Computed values

Formula; Symmetry; Case; Theory; Remark; Result
reaction H2O2* → 2 OH* on Rh(111) precovered with 2.5 Me-amd per nm²; -; 1.57 nm² cell, Me-amd: N,N'-dimethylacetamidinate; harmonic transition-state theory on rev-vdW-DF2; "this method missed its lab check on clean surfaces' barriers; any barrier to entering the layer is left out"; log10(sr) at 300 °C, with sr the reactive sticking coefficient without blocking by the layer 0.0
Mn on the Ni site at the coincidence interface between NiAl(110) and Si-terminated 3C-SiC(111); -; solute at an Ni site, 0.9 Å from the interface plane, 1.16 nm² of interface per solute atom, matching 10:14 surface unit cells, rotated 10.9°, SiC at 1.4% and -0.6% strain; r2SCAN meta-GGA; "not checked against measurements; an idealized interface, with no sites tried inside the SiC"; energy of the segregated solute minus that of the solute on a substitutional site in bulk NiAl -0.63 eV
pristine GaAs (110) facet; -; F atom (bonded to 2 Ga of the surface) of reacted SF6 (split into F3S (with no bond to the surface) and 3 × F (on Ga)), coverage = 0.74/nm2; r²SCAN on r²SCAN+rVV10 geometries; other products may be lower; "ground-state Bader charge of F -0.80 e; Bader charge of F with the core hole (hole charge included) -0.07 e; extra electrons in the adsorbate's Bader volumes with the core hole relative to the ground state (overestimate of charge transfer) 0.25"
monoclinic ZrO₂(1̄11) hydroxylated to 4.5 bridged OH groups/nm²; -; "surface O atom (bonded to H and Zr; accepting an H bond from N; 0.4 Å above the adsorbate-free surface's top heavy atom) beside intact adsorbed (3-aminopropyl)triethoxysilane, coverage = 0.75/nm2"; r²SCAN ΔSCF on r²SCAN+rVV10 geometries; "its lab check passed, but had no case like this; a bond of the surface opens"; "O 1s binding energy (referenced to the vacuum level of the adsorbate-free surface, calibrated to one measured line) 535.47 eV; EB(O 1s) − EB(substrate O 1s) 0.81 eV; initial-state O 1s chemical shift referenced to the substrate signal -0.16 eV; core-hole screening contribution to the O 1s BE shift relative to the substrate signal 0.97 eV"
Al3Hf; I4/mmm; free-standing 0.94 nm diameter [001] nanowire, D022 structure, 36 atoms per repeat, as Al27Hf9, 300 K, current along the wire, by projection on atomic spheres; r2SCAN meta-GGA; "partly reconstructed from the ideal cut; a lower structure may have been missed; very sensitive to the Fermi level"; fraction of the ballistic conductance carried by undercoordinated atoms 80.0 %
reaction Cu(P(CH3)3)(Cp)* + O* → Cu(cyclo[CCHCHCHCH])(P(CH3)3)* + OH* on Cu(111); -; -; harmonic transition-state theory on RPBE//rev-vdW-DF2; -; "lg(kf/s⁻¹) at 200 °C, site-normalised, unit coverages 5.6; lg(kf/s⁻¹) at 300 °C, site-normalised, unit coverages 6.8; lg(kf/s⁻¹) at 400 °C, site-normalised, unit coverages 7.7"
bare Ru(0001); -; "O atom (bonded to H and C, and to Ru of the surface; donating an H bond to O) of intact adsorbed 2,2,6,6-tetramethyl-3,5-heptanedione (enol), coverage 0.63 per nm²"; PBEsol ΔSCF on r²SCAN+rVV10 geometries; its lab check passed, but had no case like this; EB(O 1s) (EF = 0, calibrated to one experimental line) 532.07 eV
Br-substituted hydroxylated MgO(111) (13.1 bridging OH/nm² before substitution, 3.3 OH/nm² replaced); -; reaction OH(surface) + 1/2 Br2(g) → Br(surface) + 1/2 O2(g) + 1/2 H2(g), surface unit cell of 0.92 nm²; r²SCAN+rVV10; not checked against measurements; ΔEr averaged over coverage from 0 to this value 1.85 eV
cubic yttrium(III) oxide; Ia3̄; Al–Al complex (Al_Y–Al_Y), ground-state structure at each charge state q; DD-r²SCAN; not checked against measurements; "algebraically smallest eigenvalue of Pij, the elastic dipole tensor, in the 0 charge state (positive if the crystal expands) -32.9 eV; middle principal value of the elastic dipole tensor Pij at q = 0 (positive = expands the crystal) -26.9 eV; highest principal component of the elastic dipole tensor, P_max (charge state 0, positive for expansion of the host) -16.2 eV"
amorphous multicomponent oxide with In, Ga and Zn cations in a mole ratio of 1:3:6; -; O atom (bonded to 2 Ga and 1 Zn at 1.86 to 2.02 Å), pristine structure from quench run 7; r2SCAN meta-GGA; "such values missed their lab check; a learned potential made the glass"; "NQCC C_Q for ¹⁷O 5.74 MHz; quadrupolar asymmetry 0.22"
amorphous In-Ga-Zn oxide (In:Ga:Zn = 1:1:4); -; Zn atom (bonded to 4 O at 1.93 to 2.09 Å) (the higher in coupling of 2 such), defect-free, quenched sample 6; HSE06 on r²SCAN geometries; "such values missed their lab check; a learned potential made the glass"; ⁶⁷Zn C_Q 16.7 MHz
titanium aluminide (TiAl); P4/mmm; freestanding [100]-oriented nanowire, 1.28 nm in diameter,, indices of the four-atom cell, 32 atoms per repeat, Al₁₆Ti₁₆; RPBE on rescaled r²SCAN geometries; -; density of states at the Fermi level 0.819 states/(eV atom)
amorphous In-Ga mixed oxide with a molar In-to-Ga ratio of 1:1; -; "In atom (neighbours O at 2.01, 2.07, 2.13, 2.15 and 2.30 Å; nearest metal Ga at 3.03 Å; 2.38 Å from the defect) at an O vacancy (charge +2; the missing O was bonded to 3 In and 1 Ga; nearest metals In at 2.4 Å, In at 2.5 Å, Ga at 2.7 Å, In at 2.7 Å and Ga at 3.2 Å)"; r2SCAN meta-GGA; "not checked against measurements; a learned potential made the glass; the structure isn't a minimum in HSE06; without the cell's charged background, about 0.2 eV higher per unit of positive charge; with the core hole its sign may differ"; "initial-state In 1s core-level binding energy shift relative to the In average in the defect-free film 0.25 eV; In 1s binding energy shift without final-state effects, relative to the same atom in the absence of the defect 0.64 eV"
amorphous multicomponent oxide with In, Ga and Zn cations in a mole ratio of 3:1:1; -; 98 O atoms, pristine structure from quench run 6; HSE06 on r²SCAN geometries; "such values missed their lab check; a learned potential made the glass"; "¹⁷O C_Q magnitude averaged over all sites 3.52 MHz; mean absolute value of C_Q (e²qQ/h) for ¹⁷O at the 43 sites bound to 3 metal centres 4.88 MHz; mean absolute value of C_Q (e²qQ/h) for ¹⁷O at the 55 sites bound to 4 metal centres 2.46 MHz"
thermal ALD of Ir on Ir(111) from IrCl(CO)3, then (CH3)2NNH2; -; doses: 10 Pa for 2 s then 100 Pa for 10 s, with 5 s purges; a mean-field microkinetic model on RPBE//rev-vdW-DF2 (worse than guessing on published processes); "this model missed its lab check; the model has no sink for the precursor's carbon, so any that stays limits growth; unlimited, CVD-like growth from an endless supply of gas, with solid C favoured; not yet steady"; net growth per cycle (GPC) of Ir at 300 °C 11 atoms/nm²
SiH3I adsorbed on Si-terminated Mo5Si3(110); -; -; rev-vdW-DF2; some starts fell apart, so it may be short-lived; "shortest Si–Mo bond length between adsorbate and surface 2.53 Å; shortest H–Mo bond length between adsorbate and surface 1.79 Å; longest Si-H bond length in the adsorbate 1.72 Å; adsorbate Si–I bond length 2.50 Å"
β-Si₃N₄ (0001) with surface densities of 6.0 nm⁻² for NH₂ and 6.0 nm⁻² for NH; -; "Zr atom (in C6H18N3Zr; bonded to 3 N, and to 2 N of the surface) of the adsorbed product of the step N-Zr(NEtMe)3* + NH3 → N-Zr(NH2)(NEtMe)2* + HNEtMe (earlier: Zr(NEtMe)4 binds at N-H and loses NEtMe as HNEtMe), coverage = 0.67/nm2"; r²SCAN+rVV10; the product may have lower forms; "minimum Zr–N bond length 2.07 Å; distance from Zr to its farthest bonded N neighbor 2.13 Å; shortest Zr–N_surf bond distance 2.15 Å; longest adsorbate–surface Zr–N bond 2.61 Å; z − z(top heavy atom of the adsorbate-free surface) 1.5 Å"
H* + Ni(CH₃)Cl* → CH₄* + NiCl* on Al-terminated NiAl(100); -; -; rev-vdW-DF2; -; "length of the breaking Ni-C bond in the transition state 2.06 Å; C–H distance in the transition state, forming bond 1.57 Å; ν‡ (magnitude of the imaginary frequency, fixed slab) 980 cm-1; net QTAIM charge on the adsorbate in the transition state -2.09 e; ZPE difference between transition state and initial state 0.01 eV"
bare Pd(111); -; "surface Pd atom (bonded to 9 Pd, and to Ti of the adsorbate; level with the adsorbate-free surface's top heavy atom; one of 3 alike) beside the adsorbed product of the step TiCl4 → TiCl3* + Cl*, coverage 0.95 per nm²"; r²SCAN+rVV10; the product may have lower forms; "shortest Pd–Pd bond length 2.73 Å; maximum Pd–Pd bond length 2.77 Å; bond length between surface Pd and adsorbate Ti 2.52 Å"
amorphous multicomponent oxide with In, Ga and Zn cations in a mole ratio of 3:2:1; -; "In atom (bonded to 6 O; 2.61 Å from the defect) at interstitial H (charge -1; as a hydroxyl; nearest metals In at 2.5 Å, In at 2.6 Å, Ga at 2.6 Å, In at 2.6 Å and In at 2.8 Å)"; r2SCAN meta-GGA; "such values missed their lab check, which had only other elements; a learned potential made the glass; it may ionize in a larger cell; metals trap two of the electrons, and in HSE06 such forms are almost never as stable as charge +1"; "¹¹⁵In NMR quadrupolar coupling parameter C_Q 290 MHz; quadrupolar asymmetry 0.31"
amorphous In-Ga mixed oxide with a molar In-to-Ga ratio of 1:2; -; "O atom (bonded to 2 In and 2 Ga; 3.95 Å from the defect) at an O vacancy (charge 0; the missing O was bonded to 2 In and 2 Ga; nearest metals In at 1.8 Å, Ga at 2.1 Å, Ga at 2.1 Å, In at 2.6 Å and Ga at 3.3 Å)"; LAK on r²SCAN geometries; "such values missed their lab check; a learned potential made the glass"; NQCC C_Q for ¹⁷O -1.59 MHz
aqueous-phase ligand substitution step [WO₄]²⁻ + C₃H₆O₃ ⇄ [WO₃(C₃H₄O₃)]²⁻ + H₂O; -; ligand, in any protonation state: L-lactate; DLPNO-CCSD(T)/CBS//B3LYP-D4 plus ωB97M-V/SMD solvation with no outer waters; not checked against measurements, and ωB97M-V/SMD's mean absolute error on binding constants is 9.3 log units; decadic logarithm of Keq at 25 °C 7.6
single Sc adatom on a free-standing pristine 1T-PtS₂ monolayer; -; -; HSE06+rVV10 on r²SCAN+rVV10 geometries; "the same calculation in r2SCAN+rVV10 missed its lab check; at its deepest site the atom has taken the place of one Pt, which it pushed off"; −ΔE_ads at the most stable site, relative to the free atom 5.77 eV
SiH₂Cl₂* scission to SiHCl₂* + H* over Ni-terminated δ-phase Ni₂Si (100) (lattice axes b < a < c) carrying 2.9 preadsorbed CH₂CHCH₂ per nm²; -; 1.05 nm² surface supercell; rev-vdW-DF2; "this method missed its lab check on clean surfaces' barriers; the layer rearranges into a higher form than its reference, and a lower one may exist"; "intrinsic activation energy of the surface step, from the adsorbed reactant 0.02 eV; reverse Ea relative to isolated adsorbed products 0.11 eV; saddle-point energy with respect to the gaseous reactant -1.27 eV; ΔETS relative to the clean surface (gas-phase reference for both) 0.52 eV"
beta-Ga2O3; C2/m; Ca on Ga's site next to Ti on Ga's site, charge 0, on the Ga site with 6 O at 1.94 to 2.07 Å, atom: O with 1 Ti at 1.81 Å, 1 Ga at 1.85 Å and 1 Ca at 2.26 Å, 1.8 Å from the defect; PBEsol ΔSCF on r²SCAN geometries; such values missed their lab check; "O 1s XPS chemical shift vs. the equivalent site in the defect-free crystal 0.04 eV; ΔEB(O 1s) relative to the perfect-crystal O site average -0.17 eV"
alpha-quartz SiO2; P3221; Mg on Si's site next to interstitial Li, charge 0, spin 1/2, about C1 symmetry, nucleus: Si with 4 O at 1.60 to 1.63 Å, 3.32 Å from the atom with the most spin; HSE06 hybrid DFT; the isotropic part lacks core polarization; "A_iso(²⁹Si) 1.17 MHz; silicon-29 dipolar hyperfine coupling constant (A∥ − A_iso)/2 -0.44 MHz"
bare GeO₂ rutile (110); -; etch step CF3I(g) → CF3 (on 1 O) + I (on 1 Ge) (CF3I breaking its C-I bond), 1.07 nm² supercell; transition-state theory on r²SCAN+rVV10; "not checked against measurements; sensitive to the slab's thickness"; "base-10 logarithm of the reaction rate in s⁻¹ per unoccupied site, starting from the gaseous reactant at 1 Torr and 250 °C -8.3; base-10 logarithm of the reaction rate in s⁻¹ per unoccupied site, starting from the gaseous reactant at 1 Torr and 600 °C -4.3; log₁₀ of the surface reaction rate constant k (s⁻¹) from the adsorbed state at 25 °C -16.1; log₁₀ of the surface reaction rate constant k (s⁻¹) from the adsorbed state at 250 °C -3.8; log₁₀ of the surface reaction rate constant k (s⁻¹) from the adsorbed state at 600 °C 2.8"
AlCTi₂; P6₃/mmc; Rh dopant on a C site; optB86b-vdW on r²SCAN geometries; not checked against measurements; dissolution energy of Rh with bulk Rh and diamond as reference states 4.77 eV
fluorinated anatase TiO₂ (001) surface bearing 4.7 terminal F/nm²; -; etch step *TiF + *O + HF(g) + HF(g) → *TiF-F + *O-H + HF(g) (HF splitting its H-F bond over TiF and O, with a second HF as the proton's relay), surface unit cell of 1.28 nm²; r²SCAN+rVV10; the saddle covers only a later part of the step; "zero-point correction to the activation barrier from the adsorbed state 0.04 eV; ZPE correction to the transition-state energy (vs. separated reactants) 0.15 eV"
PtAl2; Fm-3m; Li migration by the vacancy mechanism, on Al's site, paired with a vacancy of Al; r2SCAN meta-GGA; -; "Bader charge of Li in the lowest-energy configuration 0.86 e; m_Li, lowest-energy state 0 Bohr magnetons; relaxation volume in the lowest-energy state -4.1 Å^3; d_min(Li-Pt) in the lowest-energy configuration 2.60 Å; d_min(Li-Al) in the lowest-energy configuration 2.94 Å"
Al(CH₃)₃/Al₃Sc(111) (Al/Sc termination, Cp precoverage 3.0 nm⁻²); -; 2.03 nm² surface supercell; r²SCAN+rVV10//rev-vdW-DF2; "the same calculation in rev-vdW-DF2 missed its lab check on clean surfaces; the surface itself rearranges; may include a further rebuilding of the surface; the clean surface's cell may differ in width; it binds differently on the clean surface"; ΔE_ads relative to the clean surface (positive = weaker adsorption) 0.55 eV
interstitial O near the interface of SiO2 on Si0.5Ge0.5(001) strained to Si; -; 3.7 Å into the amorphous SiO2 from interface 2, bonded to 1 O + 1 Si at charge 0, bonded to 2 Si at charge -2; HSE06 hybrid DFT; "one site in one model; one charge is only metastable; not converged with the cell's size; its depth differs with its charge; this method missed its lab check; includes rebonding"; 1D configuration coordinate offset ΔQ, charge states 0/-2 16.2 amu^½ Å